{"formula": "WSSe", "sg": "R3m", "case": "sheet, 3 layers", "xc": "DFT (LDA)", "cleavage energy [J/m2]": 0.25}
{"formula": "rhombohedral graphite (C)", "sg": "#166", "case": "atomically thin sheet, 1 layer", "xc": "vdW-DF-C09", "cleavage energy [J/m2]": 0.86}
{"formula": "Ge2Sb2S5", "sg": "P-3m1", "case": "sheet, 2 layers", "xc": "DFT (LDA)", "cleavage energy [J/m2]": 0.19}
{"formula": "W2Se3S", "sg": "Cm", "case": "sheet, 2 layers", "xc": "PBE+D3(BJ)", "cleavage energy [J/m2]": 0.60}
{"formula": "WMoS2Te2", "sg": "#8", "case": "atomically thin sheet, 2 layers", "xc": "PET-OMAD-S+D3(BJ) (machine-learned potential)", "cleavage energy [J/m2]": 0.88}
{"formula": "HfSSe", "sg": "#10", "case": "atomically thin sheet, 3 layers", "xc": "r2SCAN+D3(BJ)", "cleavage energy [J/m2]": 0.34}
{"formula": "TiSnSe4", "sg": "#10", "case": "atomically thin sheet, 2 layers", "xc": "PBE+D3(BJ)", "cleavage energy [J/m2]": 0.44}
{"formula": "1T-SnSe2", "sg": "#164", "case": "atomically thin sheet, 1 layer", "xc": "r2SCAN+D3(BJ)", "cleavage energy [J/m2]": 0.29}
{"formula": "TaNbS4", "sg": "Cm", "case": "sheet, 2 layers", "xc": "PBE+D3(BJ)", "cleavage energy [J/m2]": 0.58}
{"formula": "SnSSe", "sg": "#156", "case": "atomically thin sheet, 1 layer", "xc": "DFT (LDA)", "cleavage energy [J/m2]": 0.19}
{"formula": "W2Mo2Se7Te", "sg": "#6", "case": "atomically thin sheet, 1 layer", "xc": "PBE+D3(BJ)", "cleavage energy [J/m2]": 0.56}
{"formula": "SnCuO2", "sg": "#99", "case": "atomically thin sheet, 2 layers", "xc": "PBE+D3(BJ)", "cleavage energy [J/m2]": 0.43}
{"formula": "tetragonal FeTe", "sg": "#129", "case": "atomically thin sheet, 2 layers", "xc": "PBE+D3(BJ)", "cleavage energy [J/m2]": 0.62}
{"formula": "molybdomenite (PbSeO3)", "case": "atomically thin sheet, 1 layer", "xc": "DFT (LDA)", "cleavage energy [J/m2]": 0.87}
{"formula": "WReS4", "sg": "#8", "case": "atomically thin sheet, 2 layers", "xc": "PBE+D3(BJ)", "cleavage energy [J/m2]": 0.61}
{"formula": "NbMoSe4", "sg": "#59", "case": "atomically thin sheet, 4 layers", "xc": "PBE+D3(BJ)", "cleavage energy [J/m2]": 0.64}
{"formula": "WMoS4", "sg": "#8", "case": "atomically thin sheet, 1 layer", "xc": "PBE+D3(BJ)", "cleavage energy [J/m2]": 0.54}
{"formula": "TaMoS4", "sg": "#12", "case": "atomically thin sheet, 1 layer", "xc": "PBE+D3(BJ)", "cleavage energy [J/m2]": 0.56}
{"formula": "Hf3ZrS4Se4", "sg": "P3m1", "case": "sheet, 1 layer", "xc": "PBE+D3(BJ)", "cleavage energy [J/m2]": 0.43}
{"formula": "I-Cu2WS4", "sg": "#121", "case": "atomically thin sheet, 1 layer", "xc": "PET-OMAD-S+D3(BJ) (machine-learned potential)", "cleavage energy [J/m2]": 0.58}
{"formula": "CdI2-type FeBr2", "sg": "#164", "case": "atomically thin sheet, 5 layers", "xc": "DFT (LDA)", "cleavage energy [J/m2]": 0.22}
{"formula": "GeSb2SeTe3", "sg": "#160", "case": "atomically thin sheet, 1 layer", "xc": "rVV10", "cleavage energy [J/m2]": 0.51}
{"formula": "TiSnS4", "sg": "#12", "case": "atomically thin sheet, 2 layers", "xc": "PBE+D3(BJ)", "cleavage energy [J/m2]": 0.42}
{"formula": "orthorhombic SnSe", "sg": "#62", "case": "atomically thin sheet, 4 layers", "xc": "rev-vdW-DF2", "cleavage energy [J/m2]": 0.46}